Computed values

r2SCAN meta-GGA run on Na3LiWO5 in P-1 finished: electrons per atom (filled shells, W 5d) = 3.1, band centre from the valence band top (filled shells, W 5d) = -3.97 eV, electrons per atom (filled shells, O 2p) = 5.1, band centre from the valence band top (filled shells, O 2p) = -1.90 eV